Compound & Symmetry & System & Functional & Remark & Result \\
\hline
ZnInGaO4 & R3m & As on Ga's site, ordered model, charge +2, no free-carrier scattering, 1e20 defects/cm³, 300 K, relaxation-time approximation & HSE06 (partly with r2SCAN force constants) + T-matrix and Boltzmann transport & the same calculation in r2SCAN missed its lab check on dopants that give free carriers; the defect's scattering is probably a little low; the real, disordered material conducts heat much less well & phonon mean free path at 50% cumulative thermal conductivity 170 nm \\
monolayer WSe2 on a polar monolayer of α-In2Se3-type In2S3 & - & 2×2 on √3×√3 cells, rotated by 30°, the polar layer strained to fit & r2SCAN+rVV10 & not checked against measurements & absolute electrostatic potential step across an isolated α-In$_{2}$Se$_{3}$-type In$_{2}$S$_{3}$ layer on this lattice 1.663 V \\
gas-phase dissociative ionization e⁻ + GaMe(OtBu) → Ga(OtBu) + CH3⁺ + 2 e⁻ & - & - & CCSD(T)//ωB97X-D3(BJ) & not checked against measurements & thermochemical threshold E$_{th}$(0 K) 10.67 eV \\
α-Al2O3 & R-3c & interstitial Ir, charge -2, spin 1/2, about C1 symmetry, nucleus: Al with 5 O at 1.80 to 2.20 Å, 2.29 Å from the atom with the most spin & HSE06 & a lower, rearranged state exists & ²⁷Al quadrupolar coupling constant -15.7 MHz; η 0.36; net unpaired spin inside the atomic Voronoi polyhedron 0.016 electrons; PAW-sphere s spin population of the atom 0.003 electrons; N$_{p}$↑ − N$_{p}$↓ in the atom's PAW sphere 0.004 electrons; d-orbital spin population in the atom's PAW sphere 0.001 electrons \\
bare (110)-oriented molybdenum surface & - & N atom (bonded to 2 C and Si, and to Mo of the surface) of intact adsorbed SiH3(NMe2), θ = 0.89 nm⁻² & RPBE ΔSCF on r2SCAN+rVV10 geometries & not checked against measurements; at best metastable, as a reacted form is lower & core-level N 1s binding-energy shift (relative to N bonded to 2 C and Si in gaseous SiH3(NMe2), after adding the adsorbate-free surface's work function) -0.98 eV \\
Q³ α-cristobalite SiO$_{2}$(101) surface (4.9 SiOH nm⁻²) & - & band of the Si-O stretch of OH bonded to Si (mixed with the bend of OH bonded to Si; motion of the slab's own bonds; 5 modes per cell) at the reacting site before the step O-H* + HfCp(NMe2)3 → O-Hf(NMe2)3* + CpH, computational cell 1.6 nm² in area & r2SCAN+rVV10 & such values missed their lab check in r2SCAN+rVV10 & intensity-weighted mean harmonic frequency 915 cm-1; harmonic frequency ω of the deuterated analog (D for H) 873 cm-1 \\
Si DB backed by three C atoms near the 4H-SiC(1$\bar{1}$00)/SiO$_{2}$ interface & - & 0.2 Å into the 4H-SiC from interface 1, total charge 0, reaction: Si• + HF → Si-F + H & HSE06 & one path at one site in one model; the released atom ends up bonded, not free; the products have a lower arrangement; not checked against measurements & E$_{FS}$ relative to neutral DB + HF(g) -0.21 eV \\
wurtzite BeO with Mg on 41.7% of the cation sites & - & stress-free, one quasi-random Be28Mg20O48 cell, uniform polarization reversal through the layered hexagonal structure & LDA & not checked against measurements & polarization reversal barrier 168.0 meV per formula unit; ΔE(reversed − initial), same dopant site occupancy 0.2 meV per formula unit \\
Si(100)-2×1 with the dangling bond of every dimer atom saturated by one F & - & etch step (*Ge)(*Si)(*SiF)SiF + F(g) → (*Ge)(*SiF)SiF2 + *Si• (F• breaking the Si-Si back bond; Ge in place of one of the site's Si neighbours), simulation box with 1.18 nm² in-plane area & r2SCAN+rVV10 & - & ΔE$_{ZPE}$ for forming the product from the separated reactants 0.06 eV \\
the reaction HfCl4(g) + 2 SiH4(g) → HfSi2(s) + 2 H2(g) + 4 HCl(g) & - & - & r2SCAN+rVV10//rev-vdW-DF2 & this method missed its lab check, putting depositions too far uphill & electronic reaction energy ΔE$_{r}$ 3.73 eV; ΔG$_{rxn}$ (200 °C, each gas at 1 bar) 2.05 eV; ΔG$_{rxn}$ (300 °C, each gas at 1 bar) 1.72 eV; ΔG$_{rxn}$ (400 °C, each gas at 1 bar) 1.38 eV \\
amorphous multicomponent oxide with In, Ga and Zn cations in a mole ratio of 1:4:1 & - & O atom (bonded to 3 Ga; 3.30 Å from the defect) at interstitial H (charge -1; as H on metal; nearest metals Ga at 1.6 Å, Zn at 2.4 Å, Ga at 2.8 Å, Zn at 2.9 Å and Ga at 3.0 Å) & LAK on r2SCAN geometries & such values missed their lab check; a learned potential made the glass; usually not the lowest form at this charge & C_Q(¹⁷O) 4.79 MHz \\
bare NiAl(110) surface & - & ordered monolayer of the carboxylic acid C19H38O2 (R-COOH → RCOO* + ½ H2, R = octadecyl), 4.33 molecules/nm², 1 per cell & rev-vdW-DF2 & this kind of calculation missed its lab check; such changes were mostly too negative & overlayer-induced change in work function ΔW -1.78 eV \\
the aqueous oxidation of the Si-Ge bond of SiH-Ge at a corner of a ten-atom cage cut from silicon and capped with H, as on a (111) face, with Si elsewhere (a cluster model of SiGe) by peracetic acid & - & 3 further explicit waters, etchant at 1 mol/L, one-step oxidation & ωB97M-V/SMD//B3LYP-D4 & this method missed its lab check; the change with temperature is unreliable; ωB97M-V's barriers for Ge and SiGe are far above those from measured etch rates & Gibbs free energy barrier at 80 °C (largest rise from the reactants or any preceding minimum) 130.8 kJ/mol; log10 k (Eyring, per bond, k in s⁻¹, 80 °C, 1 M etchant) -6.5 \\
ordered In$_{0.5}$Ga$_{0.5}$As & - & arsenic recoil atom, zinc blende, CuAu-type order, NN shell 2 Ga + 2 In, N = 144 atoms, 0 K, recoil at ~3° to [$\bar{1}$$\bar{1}$$\bar{1}$] and 2° to the nearest bond, impact parameter 0.1 Å w.r.t. the In atom 2.6 Å ahead, one trajectory, E$_{recoil}$ = 11.9 eV & r2SCAN molecular dynamics & - & kinetic energy of the primary knock-on atom at 7.11 fs 10.76 eV; kinetic energy of the primary knock-on atom at 9.25 fs 9.80 eV; kinetic energy of the primary knock-on atom at 13.91 fs 6.49 eV; kinetic energy of the primary knock-on atom at 20.15 fs 1.43 eV; kinetic energy of the primary knock-on atom at 27.17 fs 0.13 eV; kinetic energy of the primary knock-on atom at 39.95 fs 1.72 eV \\
β-Si$_{3}$N$_{4}$(0001) bearing 6.0 OH and 6.0 NH per nm², following the adsorption of 5.3 HCl per nm² & - & removal of one surface atom as SiCl4(g), periodic surface cell, 1.50 nm² in area & r2SCAN+rVV10 & not checked against measurements; a rebuilt layer, which a real surface needn't reach; an upper bound; the starting surface has a lower form & lowest-energy removal cost among the sites examined, any ligands taken off the surface 4.88 eV \\
H-terminated Ge(111) (one H per top Ge atom) with 6.4 H per nm² additionally adsorbed & - & removal of one surface atom as GeH4(g), periodic surface cell, 1.25 nm² in area & rev-vdW-DF2//r2SCAN+rVV10 & not checked against measurements; a rebuilt layer, which a real surface needn't reach; an upper bound & lowest-energy removal cost among the sites examined, any ligands taken off the surface 0.65 eV \\
ligand-exchange pathway from Co(CH$_{2}$CHCH$_{2}$)(CO)$_{3}$ + BCl$_{3}$ to CoCl(CO)$_{3}$ + BCl$_{2}$CH$_{2}$CHCH$_{2}$ in the gas phase & - & - & PBE0-D3(BJ)//ωB97X-D3(BJ) & not checked against measurements; part of the path wasn't followed, so the barrier may be higher & enthalpy of the singlet transition state for step 1 of 2 relative to the separated reactants at 298 K 69.9 kJ/mol \\
CuAl2 & I4/mcm & Nb on Cu's site, rich limits set by the pure elements or spontaneous vacancies, ignoring other compounds & optB86b-vdW on r2SCAN geometries & not checked against measurements & Nb impurity formation energy in the Cu-rich limit, referenced to bulk Nb 1.67 eV; Nb impurity formation energy in the Al-rich limit, referenced to bulk Nb 1.19 eV \\
monoclinic gallium(III) oxide & - & K-for-Ga substitution, Ga site surrounded by 6 O atoms averaging 2.00 Å away, m$_{tot}$(q = 0) = 0 μB, m$_{tot}$(q = -1) = 1 μB & HISS & a lower electronic state was found; one charge is never the lowest (negative U); from an extrapolated curve; such values missed their lab check & reorganisation energy λ for q = -1, starting at the q = 0 equilibrium geometry 4.95 eV \\
ferroelectric orthorhombic hafnia & - & complex of a Mg-for-Hf substitution and an O-site vacancy, charge +1, spin 1/2, on the O site with 3 Hf at a mean 2.10 Å, about C1 symmetry, nucleus: O with 3 Hf at 2.09 to 2.12 Å, 2.62 Å from the atom with the most spin & r2SCAN on HSE06 geometries & this charge is never the stable one; the electron may be partly the host's own; in a test radical the isotropic part was over 25% off the all-electron value & isotropic ¹⁷O HFCC -7.00 MHz; anisotropic ¹⁷O hyperfine coupling constant b (A∥ = a + 2b) -6.85 MHz \\
magnesia (MgO) & - & complex of a Ti-for-Mg substitution and a Mg-site vacancy, charge +1, spin 1/2, about Cs symmetry, nucleus: O with 5 Mg at 2.01 to 2.07 Å, 3.06 Å from the atom with the most spin, mean of 2 alike & r2SCAN on HSE06 geometries & HSE06, which gave the structure, may spread the hole too far; in a test radical the isotropic part was over 25% off the all-electron value & isotropic ¹⁷O HFCC -6.97 MHz; anisotropic ¹⁷O hyperfine coupling constant b (A∥ = a + 2b) -9.36 MHz \\
SiOₓ glass (x = 1.5, simulated as Si$_{44}$O$_{66}$) & - & one Ar atom, at one cell's bottleneck, in a ring of 8 Si and 7 O atoms, centred 2.11 Å from the nearest atom of the undisturbed glass, closest contact Ar to O 2.58 Å & r2SCAN+rVV10 & the glass is a bond-switching model & hopping distance for the barrier crossing 4.4 angstrom; maximum net host-atom displacement Δr$_{max}$ for the jump 0.2 angstrom; E$_{m}$ of that single hop from its higher-energy site (coarser settings) 0.88 eV; E$_{m}$ of that single hop from its lower-energy site (coarser settings) 1.02 eV \\
amorphous multicomponent oxide with In, Ga and Zn cations in a mole ratio of 1:1:2 & - & O atom (bonded to 2 Ga and 1 Zn; to 1 Ga and 2 Zn without the defect; 3.13 Å from the defect) at interstitial H (charge -1; as H on metal; nearest metals Ga at 1.6 Å, In at 2.2 Å, Zn at 2.6 Å, Zn at 2.7 Å and Ga at 3.6 Å) & HSE06 on r2SCAN geometries & such values missed their lab check; a learned potential made the glass; usually not the lowest form at this charge; includes a lasting rearrangement of the glass & C_Q(¹⁷O) 5.67 MHz \\
cubic yttria & - & complex of a Hf-for-Y substitution and a Si-for-Y substitution, q = 0, point group C1 & RPBE at r2SCAN's lattice & - & ⟨d(Si–O)⟩ over 3 O neighbors of the defect Si 1.716 angstrom \\
ordered Hf$_{0.5}$Zr$_{0.5}$O$_{2}$ & Pc & complex of an Al-for-Hf substitution and a W-for-Hf substitution, polar orthorhombic phase, Hf and Zr in alternate (001) planes, charge -1, spin 1, about C1 symmetry, nucleus: O with 1 W at 2.06 Å, 1 Hf at 2.13 Å and 1 Zr at 2.14 Å, 2.06 Å from the atom with the most spin & HSE06 & - & ¹⁷O HFC principal value A$_{ii}$ (lowest in magnitude) -0.43 MHz; ¹⁷O HFC principal value A$_{ii}$ (second largest in magnitude) 0.56 MHz; ¹⁷O principal hyperfine coupling constant (largest in magnitude) 7.29 MHz; core-polarisation term of the isotropic ¹⁷O HFCC 1.78 MHz \\
non-polar orthorhombic (Pbcn) HfO2 with C on 1.56% of the anion sites and compensating vacancies on 1.56% of the O sites & - & supercell of Hf$_{32}$CO$_{62}$, σ$_{ij}$ = 0 for all components & HSE06 on r2SCAN+rVV10 geometries & not checked against measurements & calculated E$_{gap}$ (counting any defect levels) 3.1 eV \\
inward H diffusion at the δ-Ni$_{2}$Si(100) surface with Ni termination & - & axis order b < a < c, weakest-bound atom of the adsorbed H layer, 9.6 nm⁻² or 5 per cell, with the others on the surface, most stable site (depth ≤ 2.15 Å) to most stable site (depth 2.15–4.3 Å) & r2SCAN+rVV10 on rescaled rev-vdW-DF2 geometries & not checked against measurements; not the effective barrier, as the route passes a lower minimum that would trap the atom & saddle-point energy relative to the initial site, ZPE not included 0.66 eV \\
ordered Ga$_{0.5}$Al$_{0.5}$Sb & P$\bar{4}$m2 & Rh-for-Al substitution, ordered alloy & DD-RSH-CAM & a lower state may be missing & ZPL position for electron capture by a center of charge +1 0.91 eV \\
Zr$_{2}$Al$_{2}$O$_{7}$ (amorphous) & - & one Ar atom, at one cell's bottleneck, in a ring of 6 Zr and 6 O atoms, centred 1.05 Å from the nearest atom of the undisturbed glass, closest contact Ar to O 2.49 Å & transition-state theory on r2SCAN+rVV10 & not checked against measurements; a learned potential made the glass; bonds of the glass change; one of the path's saddles is unconfirmed, so the barrier may be too low; a lower path may be missing; uncertain by an order of magnitude or more; a real film may be far more permeable & common logarithm of that cell's permeation coefficient in mol/(m s Pa) for a dilute gas at 25 °C -132.1; common logarithm of that cell's permeation coefficient in mol/(m s Pa) for a dilute gas at 200 °C -88.6; common logarithm of that cell's permeation coefficient in mol/(m s Pa) for a dilute gas at 400 °C -66.6 \\
aluminum nitride (AlN) & - & complex of a C-for-N substitution and a Ga-for-Al substitution, charge +1, spin 1, about C1 symmetry, nucleus: C with 3 Al at 1.98 to 2.15 Å and 1 Ga at 2.00 Å, part of the defect and with the most spin & HSE06 & - & A$_{iso}$(¹³C) 19.4 MHz; ¹³C anisotropic hyperfine parameter b (A∥ = a + 2b) -28.9 MHz; net unpaired spin inside the atomic Voronoi polyhedron 1.220 electrons; PAW-sphere s spin population of the atom 0.028 electrons; N$_{p}$↑ − N$_{p}$↓ in the atom's PAW sphere 0.636 electrons \\
bare (111)-oriented rhodium surface & - & surface Rh atom (bonded to 9 Rh, and to I of the adsorbate; 0.1 Å above the adsorbate-free surface's top heavy atom; one of 3 alike) beside reacted HI (split into I (on Rh) and H (on Rh)), θ = 1.01 nm⁻² & r2SCAN+rVV10 & other products may be lower & d$_{min}$(Rh–Rh) 2.65 angstrom; longest Rh–Rh bond length 2.75 angstrom; surface–adsorbate Rh–I bond length 2.65 angstrom \\
C vacancy (V_C) near the Al$_{2}$O$_{3}$/4H-SiC(0001) interface & - & distance 5.9 Å into the 4H-SiC layer from interface 2, 4H-SiC C-face (000$\bar{1}$) / Al$_{2}$O$_{3}$, site with 4 bonds to Si & HSE06 & one site in one model; a metastable level; this method missed its lab check; includes rebonding & E$_{opt}$(0 → -1) above E$_{V}$ of 4H-SiC 3.36 eV; E(q = -1, geometry of q = 0) − E(q = -1, relaxed geometry) 0.51 eV; E$_{opt}$(-1 → 0) above E$_{V}$ of 4H-SiC 2.11 eV; E(q = 0, geometry of q = -1) − E(q = 0, relaxed geometry) 0.74 eV; configuration coordinate displacement ΔQ for the 0/-1 transition 2.2 amu^½ Å \\